Calculated properties

According to harmonic transition-state theory on r²SCAN+rVV10//rev-vdW-DF2, the reaction RhF6* + AlI3* → RhF5* + AlFI3* on the Al/Rh-terminated RhAl(110) surface (remark: the same calculation in rev-vdW-DF2 missed its lab check on barriers; an adsorbate has partly split; no saddle, as the path falls straight to the products; further bonds break past the saddle) has a common logarithm of the rate constant of the back reaction in s⁻¹ per site, at 300 °C and unit coverages of -29.3.

At the harmonic transition-state theory on rev-vdW-DF2 level, dissociation of adsorbed SiH3OC(CH3)(CHC(CH3)(O)) into adsorbed SiH2OC(CH3)(CHC(CH3)(O)) and an adsorbed H atom on the (110) surface of Mo (remark: this method missed its lab check on barriers; it probably has a faster way to split) shows a common logarithm of the rate constant of the back reaction in s⁻¹ per site, at 300 °C and unit coverages of 9.2 and a common logarithm of the reaction probability per molecule striking the surface from the gas at 300 °C of 0.0.

At the harmonic transition-state theory on optB88-vdW//rev-vdW-DF2 level, adsorbed NH3 + adsorbed Br → adsorbed NH2 + adsorbed HBr on Si-terminated tetragonal MoSi2(112) (remark: the same calculation in rev-vdW-DF2 missed its lab check on barriers) shows a common logarithm of the rate constant of the back reaction in s⁻¹ per site, at 300 °C and unit coverages of 12.2.

According to harmonic transition-state theory on rev-vdW-DF2, H-H bond scission in adsorbed H2 to give 2 H* on Ir(111) precovered by 6.8 I nm⁻² (1.03 nm² of surface per periodic cell) (remark: this method missed its lab check on clean surfaces' barriers; getting through the layer probably has a higher barrier; no saddle was found on the path) has a common logarithm of the rate constant of the back reaction in s⁻¹ per site, at 300 °C and unit coverages of 12.1 and a log10 of the reactive sticking probability at 300 °C, assuming no blocking by the layer of -3.0.

At the harmonic transition-state theory on r²SCAN+rVV10//rev-vdW-DF2 level, Al(CH3CH(CH2)CH3)2 + IrCl(CO)3 → Al(CH3CH(CH2)CH3)2Cl + Ir(CO)3 (all species adsorbed, IrAl(110), Al/Ir termination) (remark: the same calculation in rev-vdW-DF2 missed its lab check on barriers; an adsorbate has partly split; only an estimate, as no saddle converged) shows a common logarithm of the rate constant of the back reaction in s⁻¹ per site, at 300 °C and unit coverages of 5.3.

According to harmonic transition-state theory on RPBE//rev-vdW-DF2, WO2Cl* → WO2* + Cl* on the Si-terminated tetragonal WSi2(112) surface (remark: the surface itself rearranges; the saddle has no imaginary mode on a rigid slab) has a common logarithm of the rate constant of the back reaction in s⁻¹ per site, at 300 °C and unit coverages of 6.7.

At the harmonic transition-state theory on rev-vdW-DF2 level, the reaction Zn(Me-amd)(C2H5)* → Zn(Me-amd)* + C2H5* on Cu(111) (Me-amd: N,N'-dimethylacetamidinate) (remark: this method missed its lab check on barriers; only an estimate, as no saddle converged; a reactant or product has no intact minimum) shows a common logarithm of the rate constant of the back reaction in s⁻¹ per site, at 300 °C and unit coverages of 9.4.

At the harmonic transition-state theory on optB88-vdW//rev-vdW-DF2 level, RuCl4* → RuCl3* + Cl* on the Al-terminated RuAl(100) surface (remark: the same calculation in rev-vdW-DF2 missed its lab check on barriers; a bond is so stretched that an adsorbate may be little more than its pieces) shows a common logarithm of the rate constant of the back reaction in s⁻¹ per site, at 300 °C and unit coverages of 5.0.

According to harmonic transition-state theory on RPBE//rev-vdW-DF2, the surface reaction CH2NC(ads) → CHNC(ads) + H(ads) on ScSi(010) with mixed Sc/Si termination (c < a < b) (remark: the program warned about an electronic state) has a common logarithm of the rate constant of the back reaction in s⁻¹ per site, at 300 °C and unit coverages of 5.1.

According to harmonic transition-state theory on rev-vdW-DF2, the TiI4* + AlCl3* ⟶ AlCl3I* + TiI3* step at the Al-terminated γ-TiAl (110) slab (remark: this method missed its lab check on barriers; DFT didn't follow the whole path) has a common logarithm of the rate constant of the back reaction in s⁻¹ per site, at 300 °C and unit coverages of 4.1.

According to harmonic transition-state theory on r²SCAN+rVV10//rev-vdW-DF2, the elementary step Nb(CH2)* → Nb* + CH2* on the Si-terminated NbSi2(10-12) slab (remark: the same calculation in rev-vdW-DF2 missed its lab check on barriers; the surface itself rearranges) has a common logarithm of the rate constant of the back reaction in s⁻¹ per site, at 300 °C and unit coverages of 4.5.

According to harmonic transition-state theory on r²SCAN+rVV10//rev-vdW-DF2, the splitting of surface-bound Mo(NH2)Br4 into surface-bound Mo(NH)Br4 and one hydrogen adatom on the (001) face of beta-Mo2N terminated by molybdenum and nitrogen (remark: the same calculation in rev-vdW-DF2 missed its lab check on barriers) has a common logarithm of the rate constant of the back reaction in s⁻¹ per site, at 300 °C and unit coverages of 1.0.

According to harmonic transition-state theory on rev-vdW-DF2, the reaction NH* + O* → OH* + N* on Si-terminated CoSi2(111) precovered with 16.1 Si per nm² (1.12 nm² of surface per periodic cell) (remark: this method missed its lab check on clean surfaces' barriers; the surface itself rearranges) has a common logarithm of the rate constant of the back reaction in s⁻¹ per site, at 300 °C and unit coverages of 5.7.

According to harmonic transition-state theory on rev-vdW-DF2, the dissociation of adsorbed SiClI2 into adsorbed SiClI and I on the Ni/Si-terminated NiSi(111) surface (remark: this method missed its lab check on barriers; the surface itself rearranges; a bond is so stretched that an adsorbate may be little more than its pieces) has a common logarithm of the rate constant of the back reaction in s⁻¹ per site, at 300 °C and unit coverages of 5.7.

According to harmonic transition-state theory on r²SCAN+rVV10//rev-vdW-DF2, CH3CH(O)CHN(CH2)CH2* → CH3CHCHN(CH2)CH2* + O* on the Si-terminated NiSi2(111) surface (remark: the same calculation in rev-vdW-DF2 missed its lab check on barriers; a lower minimum than the products' lies just after the saddle) has a common logarithm of the rate constant of the back reaction in s⁻¹ per site, at 300 °C and unit coverages of 4.2.

At the harmonic transition-state theory on optB88-vdW//rev-vdW-DF2 level, the reaction Co(Cp)* + H* → Co* + CpH* on Al/Co-terminated CoAl(110) (remark: the same calculation in rev-vdW-DF2 missed its lab check on barriers; the program warned about an electronic state; the saddle is only one stage's, and another may be higher; the barrier may be too low, as DFT didn't follow the whole path; DFT didn't follow the whole path) shows a common logarithm of the rate constant of the back reaction in s⁻¹ per site, at 300 °C and unit coverages of 4.7.

At the harmonic transition-state theory on r²SCAN+rVV10//rev-vdW-DF2 level, the dissociation of adsorbed SiHI into adsorbed SiH and I on the Co/Si-terminated CoSi(100) surface (remark: the same calculation in rev-vdW-DF2 missed its lab check on barriers; the slab's lower magnetic state isn't used) shows a common logarithm of the rate constant of the back reaction in s⁻¹ per site, at 300 °C and unit coverages of 11.8.

According to harmonic transition-state theory on rev-vdW-DF2, Zn(C2H5)Cl(ads) → ZnCl(ads) + C2H5(ads) on Co(0001) (remark: this method missed its lab check on barriers; only an estimate, as no saddle converged; a reactant or product has no intact minimum) has a common logarithm of the rate constant of the back reaction in s⁻¹ per site, at 300 °C and unit coverages of 5.4.

At the harmonic transition-state theory on RPBE//rev-vdW-DF2 level, the reaction Ru(PhEt)(chd)* + O* → Ru(chd)* + cyclo[C(CH2CH3)CH(O)CHCHCHCH]* on Ru(10-15) (PhEt: ethylbenzene, chd: 1,3-cyclohexadiene) (remark: the saddle is only one stage's, and another may be higher; the barrier may be far too high, as the path may not begin at the reactant's lowest pose; the path may not begin at the reactant's pose; DFT didn't follow the whole path) shows a common logarithm of the rate constant of the back reaction in s⁻¹ per site, at 300 °C and unit coverages of -0.6.

At the harmonic transition-state theory on rev-vdW-DF2 level, the reaction AlH(CH3)2Br* → Al(CH3)2Br* + H* on Al-terminated Al3Ti(110) (remark: this method missed its lab check on barriers; an adsorbate has partly split) shows a common logarithm of the rate constant of the back reaction in s⁻¹ per site, at 300 °C and unit coverages of 12.7.

According to harmonic transition-state theory on RPBE//rev-vdW-DF2, the reaction Al(CH3CH(CH2)CH3)2(CH3)* → Al(CH3CH(CH2)CH3)2* + CH3* on Al-terminated Al3Ta(110) has a common logarithm of the rate constant of the back reaction in s⁻¹ per site, at 300 °C and unit coverages of 8.0 and a common logarithm of the reaction probability per molecule striking the surface from the gas at 300 °C of -11.1.

At the harmonic transition-state theory on r²SCAN+rVV10//rev-vdW-DF2 level, the reaction SiH3SiH* → SiH3* + SiH* on Si/Ti-terminated C54-TiSi2(131) (axes a < b < c) (remark: the same calculation in rev-vdW-DF2 missed its lab check on barriers) shows a common logarithm of the rate constant of the back reaction in s⁻¹ per site, at 300 °C and unit coverages of 5.9.

According to harmonic transition-state theory on r²SCAN+rVV10//rev-vdW-DF2, the dissociation of adsorbed CH3O into adsorbed CH3 and O on the Si/Ti-terminated Ti5Si3(0001) surface (remark: the same calculation in rev-vdW-DF2 missed its lab check on barriers; run without spin, with rev-vdW-DF2's change with spin added; the program warned about an electronic state; an adsorbed atom has sunk below the surface) has a common logarithm of the rate constant of the back reaction in s⁻¹ per site, at 300 °C and unit coverages of -20.1.

According to harmonic transition-state theory on optB88-vdW//rev-vdW-DF2, the reaction ScI3* + AlI2* → AlI3* + ScI2* on Al/Sc-terminated Al3Sc(111) (remark: the same calculation in rev-vdW-DF2 missed its lab check on barriers; the barrier may be too low, as DFT didn't follow the whole path) has a common logarithm of the rate constant of the back reaction in s⁻¹ per site, at 300 °C and unit coverages of 13.1.

At the harmonic transition-state theory on rev-vdW-DF2 level, the reaction CuCl* → Cu* + Cl* on Al-terminated θ-CuAl2(001) precovered with 2.7 Al per nm² (1.46 nm² of surface per periodic cell) (remark: this method missed its lab check on clean surfaces' barriers; the saddle has no imaginary mode on a rigid slab) shows a common logarithm of the rate constant of the back reaction in s⁻¹ per site, at 300 °C and unit coverages of 8.6 and a common logarithm of the reaction probability per molecule striking the surface from the gas at 300 °C of 0.0.

At the harmonic transition-state theory on r²SCAN+rVV10//rev-vdW-DF2 level, the dissociation of adsorbed SiH3SiH2 into adsorbed SiH3 and adsorbed SiH2 on the Ru/Si-terminated (110) surface of CsCl-type RuSi (remark: the same calculation in rev-vdW-DF2 missed its lab check on barriers) shows a common logarithm of the rate constant of the back reaction in s⁻¹ per site, at 300 °C and unit coverages of 7.1.

At the harmonic transition-state theory on optB88-vdW//rev-vdW-DF2 level, the reaction CHNH2* → CNH2* + H* on Si-terminated PtSi(011) (axes b < a < c) (remark: the same calculation in rev-vdW-DF2 missed its lab check on barriers; the surface itself rearranges) shows a common logarithm of the rate constant of the back reaction in s⁻¹ per site, at 300 °C and unit coverages of 2.0.

At the harmonic transition-state theory on optB88-vdW//rev-vdW-DF2 level, SiH2SiH2* decomposition to 2 SiH2* over Si-terminated IrSi(011) in the b < a < c axis convention (remark: the same calculation in rev-vdW-DF2 missed its lab check on barriers) shows a common logarithm of the rate constant of the back reaction in s⁻¹ per site, at 300 °C and unit coverages of 0.9.

At the harmonic transition-state theory on optB88-vdW//rev-vdW-DF2 level, the surface reaction SiHI* → SiI* + H* on the Ni-terminated δ-Ni2Si(100) surface (axes b < a < c) (remark: the same calculation in rev-vdW-DF2 missed its lab check on barriers; a bond is so stretched that an adsorbate may be little more than its pieces) shows a common logarithm of the rate constant of the back reaction in s⁻¹ per site, at 300 °C and unit coverages of 12.6.

At the harmonic transition-state theory on RPBE//rev-vdW-DF2 level, the reaction HI* + O* → OH* + I* on Si-terminated MnP-type RhSi(011) (axes b < a < c) (remark: probably too high; no saddle, as the path falls straight to the products) shows a common logarithm of the rate constant of the back reaction in s⁻¹ per site, at 300 °C and unit coverages of -6.0.